{"formula": "ScGaS2", "sg": "P63/mmc, #194", "xc": "HSE06", "calculated lowest direct bandgap [eV]": 1.95, "calculated SOC-corrected band gap [eV]": 0.99}